First-principles data

Within DD-r2SCAN, a tellurium-vacancy complex (Te_Si–Va_Si) in c-silicon (total spin moment of 1 μB in the +1 charge state and 2 μB in the 0 charge state) (remark: the spin is unsure) is found to have an ε(1+/0) − E_v of 0.46 eV and an E_c − ε(1+/0) of 0.69 eV.

A Zn atom (bonded to 4 O; 2.61 Å from the defect) at interstitial H (charge -1; as a hydroxyl; nearest metals Zn at 2.4 Å, Zn at 2.6 Å, Ga at 2.7 Å, In at 2.8 Å and In at 2.8 Å) in amorphous phase of In-Ga-Zn-O with 4:2:3 cation stoichiometry was studied in r2SCAN meta-GGA (remark: such values missed their lab check; a learned potential made the glass; metals trap two of the electrons, and in HSE06 such forms are almost never as stable as charge +1), where its electric quadrupole interaction constant C_Q(⁶⁷Zn) equals 21.5 MHz and its η_Q equals 0.40.

An O atom (bonded to 2 Ga and 2 Zn at 1.86 to 2.15 Å) in amorphous Ga-Zn-O with Ga:Zn = 1:2 (defect-free, melt-quenched sample 1) was studied in r2SCAN with semicore states (remark: such values missed their lab check; a learned potential made the glass; the sign means little, as η is near 1), where its ¹⁷O quadrupolar coupling constant C_Q equals -2.06 MHz.

a single Cu adatom on Cu(111) with Zn in a quarter of its top layer was studied in r2SCAN+rVV10 (remark: this method missed its lab check on metal adatoms; the added element's arrangement is assumed), where its atomic adsorption energy with respect to the isolated atom (negative means binding) equals -3.115 eV.

Within r2SCAN+rVV10, the reaction Si-Si + H2O → Si-OH + H-Si of one molecule with one Si-Si bond in amorphous Si40C44H60 (SiC:H, [H] = 42 at.%) (at one 2.49 Å bond picked for a low product, with the attacked Si bonded to 1 H, 2 C and 1 Si, and the leaving Si to 3 C and 1 Si at angles of 98°, 107° and 135° to the bond, at the transition state) (remark: the glass is a bond-switching model) is found to have an imaginary vibrational frequency with the remaining glass atoms frozen of 77 1/cm, a Si···Si separation between the attacked centre and the departing atom of 2.88 angstrom, a Si···O separation of the attacked centre and the guest molecule's O of 2.17 angstrom, a distance between the O of the molecule and the transferred H of 0.97 angstrom and a distance of the transferred hydrogen atom from the leaving silicon atom of 3.12 angstrom.

Within a collision-limit estimate on ωB97M-V//PBE0-D3(BJ), the gas-phase reaction BHCl2 → BHCl + Cl (remark: not checked against measurements) is found to have a log₁₀ of the upper-bound high-pressure-limit rate coefficient in s⁻¹ at 200 °C of -40.0, a log₁₀ of the upper-bound high-pressure-limit rate coefficient in s⁻¹ at 300 °C of -30.0 and a log₁₀ of the upper-bound high-pressure-limit rate coefficient in s⁻¹ at 400 °C of -23.0.

gaseous Pb(OH) (name: hydroxolead) was studied in binary-encounter-Bethe (BEB) theory on Hartree-Fock orbitals with an ωB97M-V threshold (remark: not checked against measurements; too low, as an outer core shell is left out), where its electron-impact TICS at 50 eV equals 6.05 Å², its electron-impact TICS at 70 eV equals 6.10 Å², its electron-impact TICS at 100 eV equals 5.74 Å², its electron-impact TICS at 200 eV equals 4.39 Å², its electron-impact TICS at 500 eV equals 2.52 Å² and its electron-impact TICS at 1000 eV equals 1.52 Å².

a-InGaZnO (In:Ga:Zn = 1:2:1) with one O atom replaced by N (for E_F at the conduction band minimum and ½N2 and ½O2 reservoirs, at the oxygen site formerly bound to gallium at 1.88, 1.93 and 1.98 Å) was studied in HISS (remark: a learned potential made the glass; not checked against measurements, and a related check on crystals missed; one site in one model), where its charged-state formation energy (q = +1) equals 6.11 eV.